wurtzite AlN with 4.17% B and 4.17% La on the cation sublattice (no applied stress, one quasirandom Al44B2La2N48 supercell, single-domain homogeneous reversal by way of the h-BN-type structure) was studied in r²SCAN+rVV10 (remark: this method missed its lab check; real films switch at far lower fields), where its intrinsic coercive field for forward switching, from the steepest slope of the energy path equals 35.1 MV/cm and its intrinsic coercive field from max. dE/dP along the path, backward switching equals 37.4 MV/cm.
polar orthorhombic (Pca21) Hf0.5Zr0.5O2 with La on 6.25% of the cation sites, Ce on 3.12% of the cation sites and compensating vacancies on 1.56% of the O sites (stress-free, one quasi-random Zr15Hf14La2CeO63 cell, uniform polarization reversal with the polar and spacer layers swapping roles) was studied in PBEsol (remark: the same calculation in r2SCAN+rVV10 missed its lab check; real films switch at far lower fields), where its intrinsic coercive field for forward switching, from the steepest slope of the energy path equals 8.8 MV/cm and its intrinsic coercive field from max. dE/dP along the path, backward switching equals 7.6 MV/cm.
wz-Al0.75Sc0.25N with Zr and compensating vacancies on 6.25% and 2.08% of the cation lattice sites, respectively (uniform switching path through layered-hexagonal, (0001) film, ε_biax = -2%, one quasirandom Al32Sc12Zr3N48 cell) was studied in PBEsol (remark: the same calculation in r2SCAN+rVV10 missed its lab check; real films switch at far lower fields), where its intrinsic coercive field for forward switching, from the steepest slope of the energy path equals 24.5 MV/cm and its intrinsic coercive field from max. dE/dP along the path, backward switching equals 24.4 MV/cm.
Within r²SCAN+rVV10, polar Pca2₁ Hf0.25Zr0.75O2 containing Ba on 3.12% of cation sites together with compensating O-site vacancies on 1.56% of O sites (unstressed, one Zr24Hf7BaO63 SQS, uniform polarization inversion, SA-type oxygen displacement across the cation planes, Pbcm structure on the path) (remark: this method missed its lab check; real films switch at far lower fields) is found to have an intrinsic coercive field for forward switching, from the steepest slope of the energy path of 14.9 MV/cm and an intrinsic coercive field from max. dE/dP along the path, backward switching of 15.3 MV/cm.